Calculated properties

[r2SCAN on r2SCAN+rVV10 geometries] bare Mo(110), surface Mo atom (bonded to 10 Mo, and to Ga of the adsorbate; level with the adsorbate-free surface's top heavy atom; one of 3 alike) beside reacted GaMe3 (split into CH3Ga (on Mo) and 2 × CH3 (on Mo)), coverage 0.89 per nm² (remark: other products may be lower): Bader charge of Mo (ground state) = -0.06 e, Bader charge of Mo (with the core hole, counting its charge) = -0.52 e, range of the initial-state Mo 3d5/2 shifts over the like atoms (highest less lowest) = 0.19 eV